Simulation summary

PBEsol gives neutral oxygen in an interstitial position (O_i) in Ti5V8 [R-3m] (cell size N_atoms = 52) a density of states within about 0.4 eV of the Fermi level of 1.444 states/eV per atom. PBEsol gives Cu substituting for Co (14-fold site) in Fe6Co3Pt2Ni [P4mm] (8.33% Cu) a density of states within about 0.4 eV of the Fermi level of 0.894 states/eV per atom, a spin polarisation near the Fermi level of -52.92 %, a net spin moment of the cell of 89.55 μB and a largest spin moment on one atom of 2.942 μB. PBEsol gives cubic tantalum carbide a density of states within about 0.4 eV of the Fermi level of 0.309 states/eV per atom. r2SCAN gives Mg substituting for Ag in CaAgZnSi2 [I-4m2] (1 in 5) a density of states within about 0.4 eV of the Fermi level of 0.174 states/eV per atom. rev-vdW-DF2 predicts that LaIn2Sn [P4/mmm] has a density of states within about 0.4 eV of the Fermi level of 0.531 states/eV per atom. HSE06+D3(BJ) gives Te substituting for S (site 6 of 6) in TaWS3Se [Pm] (1 in 12) (remark: doubtful: the cells may differ in a second way, such as a distortion that only some of them made, so their differences needn't come from the stated change) a density of states within about 0.4 eV of the Fermi level of 0.218 states/eV per atom. HSE06 gives Ti12ZnSn3 [Im-3m] a density of states within about 0.4 eV of the Fermi level of 0.873 states/eV per atom. HSEsol predicts that a neutral gold-on-copper antisite defect (Au_Cu) in CaAu10Cu2 [P-1] (cell size N_atoms = 26) has a density of states within about 0.4 eV of the Fermi level of 0.225 states/eV per atom. PBEsol predicts that an iron dopant on a platinum site (Fe_Pt) in Y2Pt2Sn [P4/mbm] (1 in every 12 substituted) (remark: doubtful) has a density of states within about 0.4 eV of the Fermi level of 0.578 states/eV per atom, a net spin moment of the cell of 1.915 μB and a largest spin moment on one atom of 2.150 μB. HSE12s gives a neutral tellurium-on-tungsten antisite defect (Te_W) (next to 6 Se) in TaWSe3Te [P3m1] (cell size N_atoms = 36) (remark: doubtful: the cells may differ in a second way, such as a distortion that only some of them made, so their differences needn't come from the stated change) a density of states within about 0.4 eV of the Fermi level of 0.318 states/eV per atom. mBEEF gives Ge5S6 [C2/m] a density of states within about 0.4 eV of the Fermi level of 0.319 states/eV per atom. PBEsol predicts that Ti2NbCo [Cmmm] has a density of states within about 0.4 eV of the Fermi level of 1.027 states/eV per atom, a shear modulus (Hill average) of 42.66 GPa, a Young's modulus (Hill average) of 117.8 GPa, a Poisson's ratio (Hill average) of 0.381, a longitudinal speed of sound in a polycrystal of 5.636 km/s and a transverse speed of sound in a polycrystal of 2.475 km/s.